rocksalt CrN (space group No. 225), silicon atom occupying a chromium lattice site (Si_Cr), 1 out of 16
functional: BEEF-vdW
remark: not the ground state
mean density of states in a window of roughly ±0.4 eV centred on EF: 0.829 states/eV per atom
spin polarization near the Fermi level: 51.91 %
largest single-site spin moment (m_max): 2.165 μB

Mn-Pd-Al compound MnPdAl₂ (space group No. 123)
functional: r²SCAN
mean density of states in a window of roughly ±0.4 eV centred on EF: 0.382 states/eV per atom
spin polarization near the Fermi level: 2.73 %
largest single-site spin moment (m_max): 3.166 μB

Sc-Ti-Al compound Sc₁₂TiAl₃ (space group No. 123), neutral aluminum vacancy (V_Al) (site 1 of 2), 32-site supercell
functional: HSE
mean density of states in a window of roughly ±0.4 eV centred on EF: 1.107 states/eV per atom

V-Cu compound VCu₅ (space group No. 10)
functional: vdW-DF-C09
mean density of states in a window of roughly ±0.4 eV centred on EF: 0.718 states/eV per atom
spin polarization near the Fermi level: 27.16 %
largest single-site spin moment (m_max): 1.818 μB

Ru₃Al₂Si (ruthenium aluminum silicide) (space group No. 10)
functional: WC
mean density of states in a window of roughly ±0.4 eV centred on EF: 0.559 states/eV per atom

ordered Sr₃Ga₄.₅Al₆.₅Zn (space group No. 5), intermediate defect pair
functional: r²SCAN+D3(BJ)-ATM
mean density of states in a window of roughly ±0.4 eV centred on EF: 0.221 states/eV per atom

ZrS (zirconium sulfide) (space group No. 129)
functional: optB88-vdW
mean density of states in a window of roughly ±0.4 eV centred on EF: 0.631 states/eV per atom

L12 TiAl3 (space group Pm-3m)
functional: GGA-PBEsol
mean density of states in a window of roughly ±0.4 eV centred on EF: 0.573 states/eV per atom

Sc₄AsSb₂Bi (space group No. 10), neutral antimony vacancy (V_Sb) (site 2 of 2), 32-site supercell
functional: GGA-PBEsol
mean density of states in a window of roughly ±0.4 eV centred on EF: 0.310 states/eV per atom

Sc6Zn5Si (space group Cmmm), neutral Sc vacancy (8-fold site), 36-atom cell
functional: HSE
mean density of states in a window of roughly ±0.4 eV centred on EF: 0.529 states/eV per atom

Co3Pd2 (space group P-6m2), Fe substituting for Co (site 1 of 4), 16.7% Fe
functional: r²SCAN
mean density of states in a window of roughly ±0.4 eV centred on EF: 0.884 states/eV per atom
spin polarization near the Fermi level: -69.62 %
net magnetic moment of the simulation cell (spin only): 14.02 μB
largest single-site spin moment (m_max): 3.153 μB

HfNbCSn (space group No. 164), neutral hafnium vacancy (V_Hf), 32-site supercell
functional: optB88-vdW
mean density of states in a window of roughly ±0.4 eV centred on EF: 0.390 states/eV per atom

Sc-Cu-Zn compound Sc₃Cu₇Zn₂ (space group No. 12), neutral copper vacancy (V_Cu) (7-fold site), 36-site supercell
functional: GGA-PBEsol
mean density of states in a window of roughly ±0.4 eV centred on EF: 0.688 states/eV per atom

Sn₃Ge₃Si (space group No. 44)
functional: N12
mean density of states in a window of roughly ±0.4 eV centred on EF: 0.081 states/eV per atom

Pt-Ag compound PtAg₃ (space group No. 221), zinc atom occupying a silver lattice site (Zn_Ag), 1 out of 24
functional: OFR2
mean density of states in a window of roughly ±0.4 eV centred on EF: 0.291 states/eV per atom

D022 TaAl₃, zirconium atom occupying a tantalum lattice site (Zr_Ta), 20% Zr substitution
functional: GGA-PBEsol
mean density of states in a window of roughly ±0.4 eV centred on EF: 0.226 states/eV per atom

TiTaAlN (titanium tantalum aluminum nitride) (space group No. 187)
functional: GGA-PBEsol
mean density of states in a window of roughly ±0.4 eV centred on EF: 0.431 states/eV per atom

TaMo3S7Te (space group P3m1)
functional: GAM
mean density of states in a window of roughly ±0.4 eV centred on EF: 0.286 states/eV per atom

Ti-Cu-Al compound TiCuAl₄ (space group No. 139), silver atom occupying a copper lattice site (Ag_Cu), 1 out of 4
functional: GGA-PBEsol
mean density of states in a window of roughly ±0.4 eV centred on EF: 0.817 states/eV per atom

Ag3PtAlGa (space group Pm)
functional: r²SCAN
mean density of states in a window of roughly ±0.4 eV centred on EF: 0.265 states/eV per atom
ΔH_mix relative to Ag₄AlGa (Pmc21) and Pt₄AlGa (Pmc21): -56.55 meV per atom

Ta₂S₃ (tantalum sulfide) (space group No. 182), antimony atom occupying a tantalum lattice site (Sb_Ta) (site 1 of 3), 1 out of 24
functional: r²SCAN+SOC
mean density of states in a window of roughly ±0.4 eV centred on EF: 0.412 states/eV per atom

Ge₁₀Si₅C (space group No. 1), neutral silicon vacancy (V_Si) (site 3 of 5), 32-site supercell
functional: LDA
mean density of states in a window of roughly ±0.4 eV centred on EF: 0.163 states/eV per atom

V-Pt-Pd compound VPt₂Pd (space group No. 123)
functional: HSE
mean density of states in a window of roughly ±0.4 eV centred on EF: 0.522 states/eV per atom
spin polarization near the Fermi level: 27.42 %
largest single-site spin moment (m_max): 1.962 μB

Pt₂Te₃ (platinum telluride) (space group No. 166)
functional: HSE
mean density of states in a window of roughly ±0.4 eV centred on EF: 0.224 states/eV per atom